| Crystal | Symmetry | System | Theory | Remark | Result |
|---|---|---|---|---|---|
| bare β-Si3N4(0001) | - | surface N atom (bonded to 2 Si, and to C of the adsorbate; 0.2 Å below the adsorbate-free surface's top heavy atom; one of 3 alike) beside intact adsorbed W(CO)6, coverage 0.67 per nm² | HSE06 ΔSCF on r2SCAN+rVV10 geometries | its lab check passed, but had no case like this; the surface is metastable, as it has a lower form | core-level N 1s binding energy (from the vacuum level of the adsorbate-free surface, calibrated to one measured line) 403.46 eV; core-level N 1s binding-energy shift (relative to the substrate's own line) 0.80 eV |
| single Co adatom on the Ta_0.75Ni_0.25 top layer of Ta(110) | - | - | DFT (PBEsol) | the same calculation in r2SCAN+rVV10 missed its lab check on metal adatoms; the adatom is metastable, as it's lower once it enters or rearranges the surface; the adatom is partly embedded, or the surface buckles under it; functionals disagree on its spin; the added element's arrangement is assumed | adsorption energy from the free atom (negative if bound) -5.420 eV |
| gas-phase abstraction Cu(P(CH3)3)Cp + OH → Cu(P(CH2)(CH3)2)Cp + H2O | - | - | transition-state theory with Eckart tunneling on ωB97M-V//ωB97X-D3(BJ) | not checked against measurements; in ωB97M-V at 300 °C it's limited by collisions, so only an upper bound; overstated, as the saddle lies below the reactants | log10 of the rate constant in cm³ molecule⁻¹ s⁻¹ (100 °C, high-pressure limit) -9.3; log10 of the rate constant in cm³ molecule⁻¹ s⁻¹ (200 °C, high-pressure limit) -9.2; log10 of the rate constant in cm³ molecule⁻¹ s⁻¹ (300 °C, high-pressure limit) -9.3; log10 of the rate constant in cm³ molecule⁻¹ s⁻¹ (400 °C, high-pressure limit) -9.5 |
| AlOF in amorphous form | - | ligand transfer F* + Zn(CH3)2 → CH3* + ZnF(CH3), which hands CH3 to a top Al atom (originally bonded to 4 F and 2 O), 1.39 nm² slab cell | r2SCAN+rVV10 | this method missed its lab check on barriers; a higher saddle may lie on the way; a lower path may exist; one site of one small amorphous model; the barrier may be largely the molecule's release from another site; the starting site has a lower form | activation barrier (from the adsorbed state) 1.16 eV; transition-state energy (relative to the separated reactants) 0.38 eV; reverse barrier (from the adsorbed products) 0.98 eV |
| gas-phase insertion pathway from RhH(CO)<sub>4</sub> + SiCl<sub>2</sub> to Rh(SiHCl<sub>2</sub>)(CO)<sub>4</sub> | - | - | transition-state theory with Eckart tunneling on ωB97M-V//ωB97X-D3(BJ) | this method missed its lab check on rates; may be far slower at low pressure | log10 of the rate constant in cm³ molecule⁻¹ s⁻¹ (100 °C, high-pressure limit) -24.9; log10 of the rate constant in cm³ molecule⁻¹ s⁻¹ (200 °C, high-pressure limit) -22.8; log10 of the rate constant in cm³ molecule⁻¹ s⁻¹ (300 °C, high-pressure limit) -21.4; log10 of the rate constant in cm³ molecule⁻¹ s⁻¹ (400 °C, high-pressure limit) -20.4 |
| Ir(111) surface with a 1/4 ML (2×2) oxygen overlayer in fcc hollow sites | - | O atom (bonded to W) of intact adsorbed WOCl4, surface concentration Γ = 0.98 nm⁻² | r2SCAN on r2SCAN+rVV10 geometries | partly dissociated, with a bond stretched by over 18%; at best metastable, as a reacted form is lower; a bond of the surface opens | Bader charge of O (ground state) -0.76 e; Bader charge of O (with the core hole, counting its charge) -0.54 e; adsorbate's gain of Bader electrons with the core hole (which overstates the charge transfer) 0.78 |
| AlN(10-10) with one OH on each surface Al atom and one H on each surface N atom | - | N atom (in C6H18N3Ti; bonded to 2 C and Ti; one of 3 alike) of the adsorbed product of the step O-H* + Ti(NMe2)4 → O-Ti(NMe2)3* + HNMe2, surface concentration Γ = 1.08 nm⁻² | PBEsol ΔSCF on r2SCAN+rVV10 geometries | not checked against measurements; the surface is metastable, as it has a lower form; the product may have lower forms | core-level N 1s binding-energy shift (relative to N bonded to 2 C and Ti in gaseous Ti(NMe2)4) -0.06 eV |
| ordered Hf<sub>0.5</sub>Zr<sub>0.5</sub>O<sub>2</sub> | Pc | substitutional tungsten impurity at the hafnium site paired with a substitutional scandium impurity at the hafnium site (W<sub>Hf</sub>–Sc<sub>Hf</sub>), polar orthorhombic phase, Hf and Zr in alternate (001) planes, charge 0, spin 1/2, about C1 symmetry, nucleus: W with 7 O at 1.94 to 2.23 Å, part of the defect and with the most spin | HSE06 hybrid DFT | transition-metal guests' couplings missed their lab check; the orbital term is left out, and may be large; the isotropic part lacks core polarization; in a test radical the isotropic part was over 25% off the all-electron value | axial ¹⁸³W hyperfine coupling b (A∥ = a + 2b) -35.5 MHz |
| reaction TiCpCl3(g) + 7 SiH3Cl(g) → TiSi2(s) + CpH(g) + 5 SiCl2(g) + 10 H2(g) | - | - | RPBE//rev-vdW-DF2 | this method missed its lab check, putting depositions too far uphill | electronic reaction energy 7.20 eV; reaction free energy with each gas at 1 bar (200 °C) 1.95 eV; reaction free energy with each gas at 1 bar (300 °C) 0.97 eV; reaction free energy with each gas at 1 bar (400 °C) -0.01 eV |
| Al(CH<sub>3</sub>)BrCl* splitting into AlBrCl* and CH<sub>3</sub>* on the (110) facet of D0₂₃-ZrAl<sub>3</sub>, Al-terminated | - | - | RPBE//rev-vdW-DF2 | this method puts whole depositions too far uphill | reaction energy (each species adsorbed separately) 0.21 eV |
| α-cristobalite SiO<sub>2</sub>(101) with a single-silanol density of 4.9 nm⁻² | - | band of the Si-O stretch of OH bonded to Si (mixed with the bend of OH bonded to Si; motion of the slab's own bonds; the lower in wavenumber of 2 such; 2 modes per cell) at the reacting site after the step O-Hf(C5H5)(OH)2* + H2O → O-Hf(OH)3* + CpH (earlier: HfCp(NMe2)3 binds at O-H and loses NMe2 as HNMe2, then H2O replaces the grafted group's NMe2 with OH, releasing HNMe2 (twice)), 1.6 nm² per periodic cell | rev-vdW-DF2 | such values missed their lab check in r2SCAN+rVV10; the product may have lower forms | harmonic wavenumber (intensity-weighted mean) 882 cm-1 |
| transition state of the gas-phase ligand exchange Rh(hfac)(CO)2 + SiH2Cl2 → RhH(CO)2 + SiHCl2OC(CF3)(CHC(CF3)(O)) | - | singlet path; hfac: hexafluoroacetylacetonate | ωB97X-D3(BJ) | - | Rh-O distance (breaking bond) 2.15 Å; Rh-O Mayer bond order (breaking bond) 0.21; Si-H distance (breaking bond) 1.67 Å; Si-H Mayer bond order (breaking bond) 0.44; Rh-H distance (forming bond) 1.68 Å; Rh-H Mayer bond order (forming bond) 0.47 |
| hafnon (HfSiO<sub>4</sub>) | - | substitutional lanthanum impurity at the hafnium site (La<sub>Hf</sub>), charge +1, spin 1, about C1 symmetry, nucleus: La with 8 O at 2.31 to 2.46 Å, part of the defect, 4.84 Å from the atom with the most spin | PBEsol on HSE06 geometries | the defect's images may have set the spin's place | net spin on the atom (in its Voronoi cell) 0.015 electrons |
| amorphous multicomponent oxide with In, Ga and Zn cations in a mole ratio of 3:2:1 | - | O atom (neighbours Ga at 1.97 Å (which has 4 O), Zn at 1.99 Å (4 O), In at 2.18 Å (5 O), In at 2.22 Å (6 O); 2.63 Å from the defect) at an O vacancy holding one H (charge +1; as H on metal; the missing O was bonded to 1 In, 1 Ga and 1 Zn; nearest metals Ga at 1.7 Å, In at 2.0 Å, Zn at 3.2 Å, Ga at 3.2 Å and In at 3.7 Å) | r2SCAN meta-GGA | such values missed their lab check; a learned potential made the glass; includes a lasting rearrangement of the glass | quadrupole coupling C_Q of ¹⁷O 1.86 MHz; field-gradient asymmetry η 0.61 |
| bare Ru(0001) | - | one impact of a neutral 75 eV Ar atom, incident along the normal, aimed at a point 0.1 Å from the highest Ru atom, on a line that passes 0.10 Å from Ru at the top and 1.48 Å from Ru 2.0 Å below the top, slab at 0 K | r2SCAN meta-GGA | not checked against measurements; not converged with the k-mesh; one trajectory, not a mean | lasting energy change (of the relaxed slab and whatever left it, at rest, over the untouched slab and the free projectile) 5.93 eV |
| alpha-Al<sub>2</sub>O<sub>3</sub> | - | substitutional gallium impurity at the aluminum site paired with a substitutional carbon impurity at the aluminum site (Ga<sub>Al</sub>–C<sub>Al</sub>), charge state +3, total spin 1, approximate point group C1 | r2SCAN on HSE06 geometries | - | net spin on all the Al atoms -0.04 electrons; net spin on all the C atoms 0.00 electrons; net spin on all the Ga atoms 0.00 electrons; net spin on all the O atoms 2.04 electrons |